DFT (LDA) gives β1-Cu3Al (space group Fm-3m) (+1.5% uniaxial strain along [111]) a calculated band gap E_g of 0.00 eV.

RS-DDH gives AlNbO4 (space group I-4m2) (started as I-4m2) a calculated band gap E_g of 3.59 eV.

SG4 gives Ca2Rh3Zn (space group R-3m) a calculated band gap E_g of 0.00 eV.

DFT (PBEsol) gives In2Pd (space group I4/mcm) (-1.6% (100) biaxial strain) a calculated band gap E_g of 0.00 eV.

WC+SOC predicts that I3K2Rb (space group P-3m1) has a calculated band gap E_g of 3.41 eV.

hybrid DFT (HSE06) gives CdCl6RhTl (space group P312) (+0.5% (10-10) biaxial strain) a calculated band gap E_g of 3.29 eV.

hybrid DFT (HSE06) predicts that CdMgS2Se2Zn2 (space group C2) (biaxially strained by -2.25% in the (001) plane, cell otherwise fixed) has a calculated band gap E_g of 2.89 eV.

TPSSh gives BMg3N3 (space group P4/mmm) (-2% (001) biaxial strain) a calculated band gap E_g of 1.11 eV.